Simulation summary

Calculations on trigonal Nb$_{2}$TiO$_{6}$ (No. 164) with r2SCAN+rVV10 yield a density of states within about 0.2 eV of the Fermi level of 0.928 states/eV per atom, a spin polarisation near the Fermi level of 6.88 % and a largest spin moment on one atom of 0.652 μB. With DFT (r2SCAN), we obtain for VCu2Ge (P4/mmm) a density of states within about 0.2 eV of the Fermi level of 0.505 states/eV per atom and a mean Fermi velocity of 3.394 10⁵ m/s. With DFT-PBEsol, we obtain for tetragonal BaSnO$_{2}$Se (No. 123) (remark: doubtful) a density of states within about 0.2 eV of the Fermi level of 0.149 states/eV per atom. Calculations on rhombohedral HfZr$_{4}$C$_{2}$N$_{3}$ (No. 166) with DFT-PBE yield a density of states within about 0.2 eV of the Fermi level of 0.246 states/eV per atom.